First-principles data

According to r2SCAN, perovskite RbPdF3 has a maximum on-site magnetic moment of 1.22 μ_B and a magnetisation μ_0M of 0.00 T.
According to r2SCAN+rVV10, Gd2MoO6 (Ccce) has an incompressibility of 125 GPa.
According to r2SCAN+U, orthorhombic CrIrO4 (#65) has a crystal density of 8.35 g/cm³ and a DOS at E_F of 0.361 per eV per atom.
At the HSE06 level, BaReO3N (P41) shows a magnetization M of 0.00 μB per atom.
According to r2SCAN, rhombohedral ScVC2 (#166) (spin-restricted) has a volume per atom of 10.4 Å3/atom.
According to HSE06, BeGa2Se4 (I-4) has a computed band gap of 2.87 eV.
According to r2SCAN, tetragonal YFe2GeSi (#107) has a maximum on-site magnetic moment of 2.67 μ_B, a magnetisation μ_0M of 0.74 T, a modulus of the electron spin polarization P(E_F) of 11 % and an energy of the lowest non-ferromagnetic order relative to the ferromagnetic state of 37 meV per magnetic atom.
At the PBE level, WPd8 (I4/mmm) shows a magnetization M of 0.00 μB per atom.
According to PBE, cubic Fe3SnC (#221) has a magnetization M of 0.00 μB per atom.
At the r2SCAN level, chalcopyrite CuFeS2 shows a crystal density of 4.23 g/cm³, an energy above the lowest-energy combination of other phases of -64 meV per atom and an E_coh of 4.16 eV per atom. In experiments on it, the density is 4.2 g/cm³ (chalcopyrite, approximate).
At the r2SCAN+U level, tetragonal K2MnCrO4 (#82) shows a computed smallest valence-to-conduction band separation at the same k-point of 2.22 eV.
According to r2SCAN+rVV10, tetragonal Cs3ZnCl5 (#140) has a magnetization M of 0.00 μB per atom.